Simulation summary

Compound; Symmetry; Case; Method; Remark; Result
C1 Si1; F-43m, #216; Bi_Si at the (111) extrinsic stacking fault, charge +1; HSE06 on r2SCAN geometries; not checked against measurements; "segregation energy (on the site nearest the fault plane, negative if bound, from the side of the polar fault on which the guest's energy is lower) 0.209 eV; segregation energy (on the lowest site near the fault, negative if bound, from the side of the polar fault on which the guest's energy is lower) 0.060 eV"
Ru; P63/mmc, #194; Sb substituting for Ru at the unstable stacking fault for 1/3[1-100] slip on (0001); RPBE on r2SCAN geometries; "not checked against measurements; the reference site may not be converged"; segregation energy (on the site nearest the fault plane, negative if bound) -0.756 eV